Simulation summary

[PBEsol ΔSCF on r2SCAN+rVV10 geometries] clean monoclinic ZrO2(-111) slab, As atom (bonded to 3 H, and to Zr of the surface) of intact adsorbed AsH3, adsorbed at a surface density of 0.75 × 10¹⁴ per cm² (remark: not checked against measurements): core-level As 3d5/2 binding-energy shift (relative to As bonded to 3 H in gaseous AsH3) = -0.60 eV
[r2SCAN+rVV10] parallel-stacked bilayer GeI2 in the AbC BcA configuration, stacking listed bottom to top, anions in uppercase (remark: not checked against measurements): computed band gap = 2.32 eV
[r²SCAN] In-Ga-Zn oxide (amorphous, 2:1:2 metal atomic ratio), O atom (bonded to 1 In and 3 Zn; 3.33 Å from the defect) at an O vacancy (charge +2; the missing O was bonded to 2 In and 1 Ga; nearest metals Ga at 2.0 Å, In at 2.4 Å, In at 2.4 Å, Zn at 3.1 Å and Ga at 3.3 Å) (remark: such values missed their lab check; a learned potential made the glass): quadrupole coupling C_Q of ¹⁷O = -2.27 MHz, field-gradient asymmetry η = 0.09
[DD-r2SCAN] AlN, Al-on-N antisite, M_tot = 1 μ_B at q = +3, M_tot = 0 μ_B at q = +2, metastable state at q = +2 (remark: one charge is never the lowest (negative U); a lower electronic state was found; such barriers missed their lab check, and real ones can be far lower): Marcus capture barrier (electron capture at charge +3) = 2.00 eV, classical capture barrier from the configuration-coordinate curves (hole capture at charge +2) = 1.74 eV, Marcus capture barrier (hole capture at charge +2) = 1.40 eV
[r²SCAN] a-InGaO (In:Ga = 1:5), In atom (bonded to 6 O; 3.42 Å from the defect) (the higher in shift of 2 such) at interstitial H (charge -1; as H on metal; nearest metals Ga at 1.6 Å, Ga at 2.9 Å, In at 3.4 Å, In at 3.4 Å and Ga at 3.5 Å) (remark: not checked against measurements; a learned potential made the glass; usually not the lowest form at this charge; without the cell's charged background, about 0.2 eV higher per unit of positive charge; with the core hole its sign may differ): initial-state In 1s binding-energy shift (relative to its element's mean in the defect-free film) = 0.10 eV, initial-state In 1s binding-energy shift (relative to the same atom without the defect) = 0.07 eV
[r²SCAN] In-Ga-Zn oxide (amorphous, 1:1:2 metal atomic ratio), O atom (bonded to 3 In and 1 Zn; 3.99 Å from the defect) at an O vacancy holding two H (charge +2; as one H on metal and a hydroxyl; the missing O was bonded to 1 In, 1 Ga and 2 Zn; nearest metals Zn at 2.0 Å, Zn at 2.0 Å, In at 2.2 Å, Ga at 2.4 Å and Zn at 3.4 Å) (remark: not checked against measurements; a learned potential made the glass; without the cell's charged background, about 0.2 eV higher per unit of positive charge; with the core hole its sign may differ): initial-state O 1s binding-energy shift (relative to its element's mean in the defect-free film) = 0.02 eV, initial-state O 1s binding-energy shift (relative to the same atom without the defect) = 0.25 eV
[r²SCAN] a-GaZnO (Ga:Zn = 2:1), O atom (neighbours Ga at 1.83 Å (which has 3 O), Zn at 1.90 Å (4 O), Zn at 1.97 Å (4 O); 1.8 Å from the defect) at an O vacancy with one H 3.5 Å away (charge -1; as H on metal; the missing O was bonded to 2 Ga and 1 Zn; the metals nearest to the vacant site are Ga at 1.3 Å, Ga at 1.8 Å, Zn at 2.1 Å, Ga at 3.2 Å and Ga at 3.5 Å) (remark: not checked against measurements; a learned potential made the glass; metals trap two of the electrons; without the cell's charged background, about 0.2 eV higher per unit of positive charge; with the core hole its sign may differ): initial-state O 1s binding-energy shift (relative to its element's mean in the defect-free film) = -0.96 eV, initial-state O 1s binding-energy shift (relative to the same atom without the defect) = -0.97 eV
[rev-vdW-DF2] HCO adsorbed on Ru(0001) precovered with 2.9 PF3 per nm², 1.02 nm² cell: net Bader charge on the adsorbate = -0.55 e, work function change on adsorption = -0.11 eV, highest harmonic wavenumber of the adsorbate = 2925 cm-1
[r2SCAN+rVV10] shorted capacitor of wurtzite Al0.67Sc0.33N (0001) on Mo(110) and under Ru(0001), 8 cation planes thick, ordered alloy with zigzag chains of the rarer cation, bcc Mo and hcp Ru strained to fit the film, abrupt single-domain model, polarized toward the top interface, at the interface that the polarization points toward (remark: not checked against measurements): areal density of contacts from the film's Sc to the electrode's Ru = 18.1 per nm², shortest length of contacts from the film's Sc to the electrode's Ru = 2.58 Å, mean length of contacts from the film's Sc to the electrode's Ru = 3.42 Å, areal density of contacts from the film's Al to the electrode's Ru = 21.7 per nm², shortest length of contacts from the film's Al to the electrode's Ru = 2.71 Å, mean length of contacts from the film's Al to the electrode's Ru = 2.85 Å
[r2SCAN on HSE06 geometries] GaN, defect pair of a Mn dopant on a Ga site and a N-site vacancy, charge +1, spin 2, about Cs symmetry, nucleus: Ga with 4 N at 1.94 to 1.98 Å, 3.19 Å from the atom with the most spin, mean of 2 alike: quadrupole coupling eQVzz/h of ⁶⁹Ga = 9.10 MHz, net spin on the atom (in its Voronoi cell) = 0.011 electrons
[G0W0@ωB97X-D3(BJ)//ωB97X-D3(BJ)] gaseous NiBr(NH2), name: amidobromonickel (remark: not checked against measurements): binding energy of occupied level 1 (counted from the highest, with levels of like energy grouped) = 9.9 eV, binding energy of occupied level 2 (counted from the highest, with levels of like energy grouped) = 10.0 eV, binding energy of occupied level 3 (counted from the highest, with levels of like energy grouped) = 10.0 eV, binding energy of occupied level 4 (counted from the highest, with levels of like energy grouped) = 10.6 eV, binding energy of occupied level 5 (counted from the highest, with levels of like energy grouped) = 10.7 eV, binding energy of occupied level 6 (counted from the highest, with levels of like energy grouped) = 11.1 eV
[RPBE] grain boundary diffusion of B in bcc W along the Σ3(112)[1-10] symmetric tilt boundary (remark: the same calculation in r2SCAN missed its lab check): segregation energy from its most stable site in bulk W (negative if bound) = -1.54 eV
[PBEsol on rescaled r2SCAN geometries] Pt2Al3 (space group P-3m1), substrate-free layer, 0.52 nm thick, parallel to the (0001) plane, 5-atomic-layer slab, both surfaces Al-terminated, unrelaxed spacing of 0.97 Å to the subsurface Pt layer, T = 300 K, transport along [1-100] (remark: not checked against measurements): ballistic conductance per width (Fermi level shifted by -0.2 eV) = 4.20 G₀/nm, ballistic conductance per width (Fermi level shifted by -0.1 eV) = 5.00 G₀/nm, ballistic conductance per width (Fermi level shifted by +0.1 eV) = 3.39 G₀/nm, ballistic conductance per width (Fermi level shifted by +0.2 eV) = 2.67 G₀/nm
[harmonic transition-state theory on r2SCAN+rVV10//rev-vdW-DF2] the reaction Mo(PhEt)2* + O* → Mo(cyclo[C(CHCH3)CHCHCHCHCH])(PhEt)* + OH* on Mo(321) precovered with 7.8 O per nm², 1.67 nm² cell, PhEt: ethylbenzene (remark: the same calculation in rev-vdW-DF2 missed its lab check on clean surfaces' barriers; a pose with a barely broken bond is lower; an adsorbate's ring lies on the surface, and has nearly left its metal; an adsorbed state may be short-lived; the layer rearranges into a higher form than its reference, and a lower one may exist; the barrier may be far too high, as the path may not begin at the reactant's lowest pose; only an estimate, as no saddle converged; may be too fast, as any rise to the separated fragments isn't counted): log10 of the forward rate constant in s⁻¹ (200 °C, per site at unit coverages) = -8.3, log10 of the forward rate constant in s⁻¹ (300 °C, per site at unit coverages) = -4.7, log10 of the forward rate constant in s⁻¹ (400 °C, per site at unit coverages) = -2.1
[PBE0-D3(BJ)//ωB97X-D3(BJ)] the reactant complex of the gas-phase protolysis Ga(CH3O)F2 + CH3OH → Ga(CH3O)2F + HF, singlet (remark: not checked against measurements): enthalpy at 298 K relative to the separated reactants = -99.2 kJ/mol
[PBE0-D3(BJ)//ωB97X-D3(BJ)] the reactant complex of the gas-phase ligand exchange PtHF5 + AlH3 → PtH2F4 + AlH2F, triplet (remark: not checked against measurements; a species has a lower, rearranged form; strong spin-orbit coupling is left out): enthalpy at 298 K relative to the separated reactants = -392.4 kJ/mol
[RPBE//r2SCAN+rVV10] hydroxylated anatase TiO2(001) surface with a terminal OH density of 4.7 nm⁻², reaction O-H* + Ta(NMe2)5 → O-Ta(NMe2)4* + HNMe2 (first ligand exchange), periodic surface cell, 1.28 nm² (remark: not checked against measurements): reaction energy (from the separated reactants to the separated products) = -0.04 eV, reaction energy (from the separated reactants to the separated products, at the best site found) = -0.40 eV, reaction energy (from the separated reactants to the adsorbed products, before desorption) = 0.43 eV, desorption energy of the gaseous product = -0.47 eV
[HSE06 on r2SCAN geometries] glassy Ga2O3, Ga atom (neighbours O at 1.85, 1.87 and 1.87 Å; nearest metal Ga at 2.66 Å; 1.19 Å from the defect) with the most spin in its sphere at an O vacancy with one H 3.0 Å away (charge 0; as H on metal; the missing O was bonded to 3 Ga; the metals nearest to the vacant site are Ga at 1.2 Å, Ga at 1.8 Å, Ga at 2.5 Å, Ga at 3.1 Å and Ga at 3.2 Å) (remark: a learned potential made the glass; this form is never the stable one in HSE06): net s spin on the atom (in its PAW sphere) = 0.121 electrons, net p spin on the atom (in its PAW sphere) = 0.129 electrons, net d spin on the atom (in its PAW sphere) = 0.011 electrons
[r²SCAN] MgO, defect pair of a N dopant on an O site and a N dopant on an O site, charge +4, C2v symmetry, local vibrational mode: the only one, mainly a stretch of N-N (remark: its lab check passed, but had no case like this): harmonic wavenumber = 2112 cm-1, harmonic wavenumber (¹⁵N in place of ¹⁴N at both of the defect's N) = 2041 cm-1
[r2SCAN ΔSCF] c-BN, defect pair of a C dopant on a B site and a C dopant on a N site, charge 0, atom: B with 3 N at 1.57 to 1.58 Å and 1 C at 1.58 Å, 1.6 Å from the defect (remark: such values missed their lab check, which had only other elements): core-level B 1s binding-energy shift (relative to the perfect crystal) = -1.16 eV, initial-state part of the B 1s shift (relative to the perfect crystal) = -1.03 eV, final-state (screening) part of the B 1s shift (relative to the perfect crystal) = -0.13 eV
[RPBE//rev-vdW-DF2] Cl* on Al-terminated Al3Ti(110) with C preadsorbed at a coverage of 10.7 nm⁻², cell cross-section 1.4 nm^2 (remark: the same calculation in rev-vdW-DF2 missed its lab check on clean surfaces; the surface itself rearranges; the layer rearranges into a lower form than its reference; the layer has a lower arrangement that the search missed; may include a further rebuilding of the surface): adsorption energy (negative if bound) = -4.38 eV
[r²SCAN] HfO2 (space group Pca21), Si on Hf's site next to interstitial O, charge 0, C1 symmetry (remark: the structure may be metastable in r2SCAN): bond length O-O (at the defect) = 1.431 Å, mean distance from Si to 2 O neighbours (for the defect's Si) = 1.758 Å, net spin moment = 0 μB
[HSE06] bixbyite In2O3 (space group Ia-3), Mg on In's site next to Mo on In's site, in its lowest form at each charge (remark: not checked against measurements): relaxation volume (charge +2, Fermi level at the valence band top) = -5.7 Å³, relaxation volume (charge +2, Fermi level at the conduction band bottom) = 6.2 Å³, slope of the formation energy with tensile biaxial strain in the (001) plane (charge +2, Fermi level at the valence band top, minimum over orientations) = 51 meV/%, slope of the formation energy with tensile biaxial strain in the (001) plane (charge +2, Fermi level at the valence band top, maximum over orientations) = 73 meV/%, slope of the formation energy with tensile strain under uniaxial stress along [110] (charge +2, Fermi level at the valence band top, minimum over orientations) = 14 meV/%, slope of the formation energy with tensile strain under uniaxial stress along [110] (charge +2, Fermi level at the valence band top, maximum over orientations) = 27 meV/%
[HSE06 on r2SCAN+rVV10 geometries] Hf0.5Zr0.5O2 (polar orthorhombic, No. 29) doped with La on 3.12% of cation sites and F on 1.56% of anion sites, stress-free, one SQS (Zr16Hf15LaO63F), homogeneous switching, polar layers become spacers and spacers become polar (remark: not checked against measurements; may be too low, as this method's own top may lie elsewhere; another path to the same state is lower): switching barrier = 46.1 meV per formula unit
[r²SCAN] a-InZnO (In:Zn = 1:2), O atom (bonded to 1 In and 3 Zn; to 1 In and 2 Zn without the defect; 2.28 Å from the defect) at interstitial H (charge -1; as H on metal; nearest metals Zn at 1.6 Å, In at 1.9 Å, Zn at 2.1 Å, Zn at 2.6 Å and Zn at 3.2 Å) (remark: such values missed their lab check; a learned potential made the glass; usually not the lowest form at this charge): quadrupole coupling C_Q of ¹⁷O = 3.75 MHz, field-gradient asymmetry η = 0.20
[LAK on r2SCAN geometries] amorphous In-Ga oxide (In:Ga = 1:2), Ga atom (bonded to 4 O at 1.83 to 1.89 Å), defect-free, quenched sample 4 (remark: such values missed their lab check; a learned potential made the glass): quadrupole coupling C_Q of ⁷¹Ga = -18.7 MHz
[r2SCAN+rVV10] otherwise H-passivated diamond(001)-2×1, reaction Br* + H* → HBr(g) (recombinative desorption) at the two atoms of one dimer (C-Br and C-H), periodic surface cell, 1.01 nm² (remark: not checked against measurements; the surface rearranged as it relaxed): reaction energy (to the separated products) = 3.28 eV
[r²SCAN] In-Ga-Zn oxide (amorphous, 5:1:6 metal atomic ratio), Zn atom (bonded to 5 O; to 4 O without the defect; 2.34 Å from the defect) at an O vacancy with one H 3.7 Å away (charge -1; as H on metal; the missing O was bonded to 2 In and 2 Zn; the metals nearest to the vacant site are Zn at 1.8 Å, In at 2.0 Å, Zn at 2.3 Å, In at 2.7 Å and In at 3.4 Å) (remark: not checked against measurements; a learned potential made the glass; it may ionize in a larger cell; metals trap two of the electrons, and in HSE06 such forms are almost never as stable as charge +1; without the cell's charged background, about 0.2 eV higher per unit of positive charge; with the core hole its sign may differ): initial-state Zn 1s binding-energy shift (relative to its element's mean in the defect-free film) = 0.08 eV, initial-state Zn 1s binding-energy shift (relative to the same atom without the defect) = -0.13 eV
[HSE06] sphalerite (ZnS), N interstitial defect (remark: a lower state may be missing; this method missed its lab check): highest stable charge = 1 e, lowest stable charge = -1 e
[HISS] interstitial H near the Si3N4/Si(111) interface, depth 4.1 Å in Si (interface 2), bonded to 2 Si in charge state +1 and to 1 Si in charge state -1 (remark: one site in one model; shallow levels aren't counted; its depth differs with its charge): stable charge with the Fermi level at the VBM of Si = 1 e, stable charge with the Fermi level at the CBM of Si = -1 e
[HSE06] O substituting for C close to the interface of SiO2 with the polar 4H-SiC surfaces, 3.6 Å from interface 2 toward the 4H-SiC bulk, C face (000-1) of 4H-SiC in contact with SiO2, Si-coordinated site, CN = 4 (remark: one site in one model; this method missed its lab check): isotropic Si-29 hyperfine coupling of the atom with the most spin (charge state -1) = -27.4 MHz
[r²SCAN] Zn at the coincidence interface of Mo(110) with Ta-terminated WC-type TaN(0001), one solute atom per 1.05 nm², matched at 15:14 surface cells, rotated by 0.4°, TaN strained by 1.4% and -0.7% (remark: not checked against measurements; an idealized interface, with no sites tried inside the TaN): segregation energy from a substitutional site in bulk Mo (negative if bound) (most stable site) = -0.30 eV